Computed values

Compound & Symmetry & Method & Remark & Result \\
\hline
tetragonal Al$_2$SiS & I$\bar{4}$2d, No. 122 & MS2 & doubtful: it includes the strain energy of another functional's geometry & heat of formation -0.47 eV/atom \\
rhombohedral LiMgSeI & R3m, No. 160 & mBJ & doubtful & hole eff. mass (directional harmonic avg.) 0.906 m0 \\
cubic ordered FeSi$_{0.75}$Ge$_{0.25}$ & Im$\bar{3}$m, No. 229 & r2SCAN & - & calculated band-gap energy 0.00 eV \\
trigonal Sr$_2$LaFeRu$_2$O$_9$ & P$\bar{3}$m1, No. 164 & MACE-MPA-0 (machine-learned potential) & - & average volume per atom 12.6 Å3/atom \\